First-principles data

the gas-phase electron-impact dissociative ionization e + SBr2 → SBr⁺ + Br + 2e was studied in PBE0-D3(BJ)//ωB97X-D3(BJ) (remark: not checked against measurements), where its thermochemical reaction threshold ΔE(0 K) equals 11.41 eV.